DFT results

crystal, system, functional, remark, result
gas-phase ion-pair dissociation e⁻ + BCl2(OH2) → BCl(OH2)⁺ + Cl⁻ + e⁻, -, ωB97M-V//ωB97X-D3(BJ), not checked against measurements, thermochemical threshold at 0 K 7.41 eV
InGaZnO4 with an amorphous structure, "Ga atom (bonded to 5 O; to 4 O without the defect; 2.34 Å from the defect) at an O vacancy holding one H (charge +1; as H on metal; the missing O was bonded to 1 In, 2 Ga and 1 Zn; nearest metals Ga at 1.8 Å, Zn at 2.1 Å, In at 2.3 Å, Ga at 2.3 Å and Ga at 3.4 Å)", LAK on r²SCAN geometries, such values missed their lab check; a learned potential made the glass, ⁷¹Ga NMR quadrupolar coupling parameter C_Q 33.4 MHz